Computed values

According to r2SCAN, SrYAu₂Ga₄ (Amm2, orthorhombic) has a states at the Fermi level per eV per atom of its element (Sr 4d) of 0.24, a states at the Fermi level per eV per atom of its element (Y 4d) of 0.48, a states at the Fermi level per eV per atom of its element (Au 5d) of 0.058, a states at the Fermi level per eV per atom of its element (Ga 4s) of 0.031 and a states at the Fermi level per eV per atom of its element (Ga 4p) of 0.17.

According to r2SCAN+U, SrFeAlO4 (I-4) has a largest spin moment within a sphere of 3.73 μB.

At the r2SCAN level, CoNi₃Ge₄ (Pm, monoclinic) shows a colour CIELAB (L*) of 77, a colour CIELAB (a*) of 0.00, a colour CIELAB (b*) of 5 and a colour CIELAB (C*) of 5.

At the r2SCAN level, Mg₄In₃Bi (Pmma, orthorhombic) shows a states at the Fermi level of 0.41 per eV per atom.

At the r2SCAN level, RbNbO(P₂O₇) (P2₁/c, monoclinic) shows an elastic constant (C11) of 81.7 GPa, an elastic constant (C12) of 10.1 GPa, an elastic constant (C13) of 14.7 GPa, an elastic constant (C22) of 78.5 GPa, an elastic constant (C23) of 25.3 GPa and an elastic constant (C33) of 52.9 GPa.

At the r2SCAN level, Fe₄Co₈Al₃Si (R3̄m, rhombohedral) shows a volume of 11.2 Å³/atom.

According to r2SCAN+U, Rb2CrF6 (Fm-3m) has a net magnetic moment of 0.22 μB/atom.

According to r2SCAN, Ca4Pd3Au (P4/mmm) has a shear modulus of 26.2 GPa, a Young's modulus of 68.6 GPa, a Poisson ratio of 0.31, a density of 6.37 g/cm³, a hydrostatic bulk modulus of 59.8 GPa and a universal anisotropy index of 0.00.